Calculated properties

| Formula | Space group | Case | Theory | Remark | Result |
|---|---|---|---|---|---|
| amorphous indium gallium zinc oxide with an atomic ratio of In:Ga:Zn = 5:1:6 | - | O atom (bonded to 2 In and 2 Zn; 3.37 Å from the defect) at an O vacancy (charge 0; the missing O was bonded to 1 In and 3 Zn; nearest metals In at 1.5 Å, Zn at 1.8 Å, Zn at 1.9 Å, Zn at 2.6 Å and Zn at 3.0 Å) | r2SCAN meta-GGA | such values missed their lab check; a learned potential made the glass | ¹⁷O quadrupole coupling constant (C_Q) 2.71 MHz; quadrupolar asymmetry 0.69 |
| isolated system of one neutral argon atom and one neutral tellurium atom | - | lowest electronic state found, relative to the separated-atom limit | scalar-relativistic ωB97M-V | not checked against measurements | interaction energy at a separation of 1.2 Å 80.73 eV; interaction energy at a separation of 1.3 Å 55.09 eV; interaction energy at a separation of 1.4 Å 37.33 eV; interaction energy at a separation of 1.5 Å 25.22 eV; interaction energy at a separation of 1.6 Å 17.04 eV; interaction energy at a separation of 1.8 Å 7.878 eV |
| gaseous GaMe2(CH2tBu) | - | name: dimethyl(neopentyl)gallium | PBE0-D3(BJ)//ωB97X-D3(BJ) | - | vertical ionization energy 8.74 eV |
| amorphous TiO2 | - | reaction Ti-O + H2 → Ti-H + H-O of one molecule with one Ti-O bond, at one 1.82 Å bond picked for a low product, with the attacked Ti bonded to 5 O, and the leaving O to 2 Ti at an angle of 146° to the bond, before the molecule comes | r2SCAN+rVV10 | a learned potential made the glass | Bader charge on the attacked Ti atom 2.27 e; AIM charge on the departing oxygen atom -1.11 e |
| atomic P adsorbate/Co(0001) system | - | - | optB88-vdW//rev-vdW-DF2 | the same calculation in rev-vdW-DF2 missed its lab check | energy of formation from PH3(g) and H2(g) -1.47 eV |
| cyclo[CH(SiI3)CHCHCHCH] adsorbed on Si-terminated MnP-type RhSi(011) (axes b < a < c) | - | - | detailed balance with unit sticking on rev-vdW-DF2 | this method missed its lab check on binding energies | log₁₀ of the desorption rate coefficient in s⁻¹ at 200 °C 0.2; log₁₀ of the desorption rate coefficient in s⁻¹ at 300 °C 3.6; log₁₀ of the desorption rate coefficient in s⁻¹ at 400 °C 6.0 |
| HCHO adsorbate on Rh(111) | - | - | rev-vdW-DF2 | - | smallest bond length between C of the adsorbate and Rh of the surface 2.08 Å; smallest bond length between O of the adsorbate and Rh of the surface 2.14 Å; intramolecular C–H bond length of the adsorbed species 1.10 Å; intramolecular C–O bond length of the adsorbed species 1.39 Å |
| the reaction Mo(C6H6)(CO)* → Mo(CO)* + C6H6* on Mo(110) | - | - | r2SCAN+rVV10//rev-vdW-DF2 | the same calculation in rev-vdW-DF2 missed its lab check; close to its periodic image, so may depend on the cell's size | transition-state energy relative to the adsorbed reactant 0.86 eV |
| O vacancy with extra H and F, near the a-SiO2/a-InGaZnO4 interface | - | at a depth of 0.8 Å in amorphous InGaZnO4 from interface 1 | HSE06 hybrid DFT | one site in one model; shallow levels aren't counted | lowest-formation-energy charge state across the whole amorphous InGaZnO4 band gap 2 e |
| ZnO | - | substitutional N impurity at the O site neighboring a substitutional Al impurity at the Zn site (N_O–Al_Zn), defect charge 0, Cs point symmetry | HSE06 at r2SCAN's lattice | - | aluminum–nitrogen bond distance in the defect center 1.805 Å |
| pristine W(110) | - | ordered monolayer of the thiol C12H10S (R-SH → RS* + ½ H2, R = biphenyl-4-yl), molecular coverage 4.04 nm⁻², 2 per periodic cell | rev-vdW-DF2 | - | average number of bonds to the surface 3.5 per molecule; average S–W bond length (molecule–surface) 2.59 Å |
| gas-phase reaction ZnH2 + H2O → ZnH(OH) + H2 | - | - | ωB97M(2)//PBE0-D3(BJ) | not checked against measurements | ΔH_rxn at 298 K -39.7 kJ/mol |
| MgAl2O4 spinel | Fd-3m | C on O's site | HSE06 hybrid DFT | - | ZPL position for hole capture by a center of charge -1 4.08 eV; E_rel (h⁺ capture at q = -1) 1.25 eV; ⟨ħω⟩ (h⁺ capture, initial q = -1) 78 meV; lower-bound estimate of the Huang–Rhys parameter S for hole trapping in charge state -1 16.1; classical barrier ΔEb for non-radiative hole capture in the -1 charge state 1.60 eV; free-to-bound emission peak (radiative hole capture, initial q = -1) 2.83 eV |
| a-SiO2 with Si-CH3 species at an areal density of 4.1 nm⁻² | - | etch step (*O)3Si(CH3) + H2O(g) → (*O)2Si(CH3)(OH) + *OH (H2O breaking the Si-O back bond), reaction site: Si, initial bonds to O: 1.61, 1.64 and 1.66 Å, to C: 1.84 Å, bond broken: 1.66 Å, cell area: 1.45 nm² | HSE06-D3(BJ)//r2SCAN+rVV10 | one patch of a glass that a learned potential made; one site of one small amorphous model | theoretical E_gap (thin slab, incl. surface states, before reaction) 6.96 eV; slab HOMO energy vs. vacuum before the reaction step -7.94 eV; position of the slab's lowest empty level prior to reaction, with the vacuum level set to zero -0.98 eV; theoretical thin-slab bandgap (transition state, surface states included) 6.81 eV |
| the gas-phase dissociation SiF2ClBr → SiF2Br + Cl | - | - | r2SCAN-D4//ωB97X-D3(BJ) | not checked against measurements | bond dissociation energy at 0 K 4.74 eV |
| amorphous HfO2 with 6.7 OH per nm² | - | reaction O-H* + HfCl4 → O-HfCl3* + HCl at a full inhibitor layer of butylamine (bound by BuNH2 + OH* → C4H10N* + H2O; 4.2 per nm²), 1.19 nm² cell | optB88-vdW//r2SCAN+rVV10 | not checked against measurements; from a constrained structure, not a true saddle; one patch of a glass that a learned potential made; the top may be a constrained point on the way into the layer | saddle-point energy relative to the isolated reactants -0.32 eV; ETS(inhibited) − ETS(uninhibited), each at its best site 1.17 eV |
| Si0.5Ge0.5(100) (2×1) reconstruction with one H on each atom of the dimers | - | etch step (*Ge)2(*SiH)GeF + HF(g) → (*Ge)(*SiH)GeF2 + *GeH (HF breaking the Ge-Ge back bond), 1.22 nm² supercell | rev-vdW-DF2//r2SCAN+rVV10 | not checked against measurements; one random arrangement of the alloy | E_ads of the reactant prior to reaction (more negative = stronger binding) -0.50 eV; E(product) − E(separated reactants) 0.02 eV |
| decomposition of NH3* to NH2* + H* over Ru(0001) in the presence of coadsorbed cyclopentadienyl (Cp) at 1.3 nm⁻² | - | supercell area of 1.59 nm² | RPBE//rev-vdW-DF2 | not checked against measurements | ΔE of reaction with adsorbates at infinite separation -0.10 eV |
| GaP | - | diffusion of the Ti_Ga-V_Ga complex, path: the lowest for long-range travel, charge -2 | GGA-PBEsol | not checked against measurements | migration energy barrier 1.71 eV; activation volume for migration (positive when the barrier increases with pressure) 1.4 Å^3; minimum ∂Em/∂ε_biax over orientations, (001) plane, tensile strain positive -48 meV/%; highest slope of migration energy vs. tensile biaxial strain in the (001) plane among hop orientations 34 meV/%; minimum strain derivative of the migration barrier over orientations, uniaxial stress along [110] (tensile strain positive) -38 meV/%; largest (most positive) strain coefficient of the migration energy among orientations, under uniaxial tension along [110] 35 meV/% |
| AlRu | Pm-3m, #221 | unsupported 0.21-nm-thick nanosheet with (110) faces, made, 1-atom-thick layer | r2SCAN meta-GGA | not checked against measurements; magnetic here, unlike the bulk, perhaps spuriously | formation energy per atom relative to the parent bulk crystal at 0 K 1.817 eV atom⁻¹; excess energy normalized by the nominal surface area at 0 K 2.31 J/m2 |
| ZrHfO4 | Pc, #7 | Ga at an interstitial site (Ga_i), chemically ordered alloy, most stable configuration on the diffusion path | r2SCAN meta-GGA | a rival form or path lies close; not checked against measurements | minimum principal component of the elastic dipole tensor, charge state +3, Fermi level at the valence band maximum (positive for expansion) 14.7 eV; intermediate principal value of the elastic dipole tensor (positive = expansive) for charge state +3, Fermi level at the VBM 19.4 eV; largest elastic dipole eigenvalue at charge +3, Fermi energy at the valence-band maximum (positive if the lattice expands) 39.8 eV |
| amorphous Si3N4 with 4.3 NH2 and 4.3 NH per nm² | - | HfCl4 adsorbed on a full inhibitor layer of benzotriazole (bound by benzotriazole + NH2* → C6H4N3* + NH3; 3.4 per nm²), 1.16 nm² cell | rev-vdW-DF2//r2SCAN+rVV10 | not checked against measurements; one patch of a glass that a learned potential made; the slab has a lower form | energy change on adsorption of the intact molecule (negative if bound) -0.51 eV |
| perovskite SrTiO3 with 3 Sr replaced by Ba in a supercell of 8 formula units | - | single SQS realization, lattice and atoms fully relaxed at zero pressure, Cm, axes apc ≤ bpc ≤ cpc | GGA-PBEsol | not checked against measurements | lattice parameter a 3.927 Å; b-axis lattice constant 3.930 Å; lattice parameter c 3.930 Å; V/Z 60.66 Å^3; mean metal–anion–metal bridging angle between octahedra 174.3 degrees; largest departure of a unit-cell angle from 90° 0.1 degrees |
| single bismuth adatom on suspended monolayer MoTe2 (1H polytype) without defects | - | - | r2SCAN+rVV10 | this method missed its lab check | −ΔE_ads at the most stable site, relative to the free atom 0.37 eV; saddle-point energy for passing through, measured from the free-atom limit 1.86 eV; ΔE at the most stable site vs. bulk Bi 2.17 eV; energy relative to bulk Bi at the transition state for passing through 4.41 eV |